Simulation summary

With LAK on r2SCAN geometries, we obtain for an O atom (neighbours Ga at 1.80 Å (which has 3 O), Zn at 1.89 Å (4 O), In at 2.05 Å (6 O); 2.61 Å from the defect) at an O vacancy (charge +1; the missing O was bonded to 2 In and 1 Ga; nearest metals Ga at 1.8 Å, In at 2.0 Å, In at 2.5 Å, Ga at 3.5 Å and In at 3.5 Å) in amorphous InGaZnO4 cooled from the melt at 270 K/ps (remark: a learned potential made the glass; this form is never the stable one in HSE06) a l = 0 component of the spin population in the atom's PAW augmentation sphere of 0.007 electrons and a p-projected spin density integrated over the atomic PAW sphere of 0.069 electrons.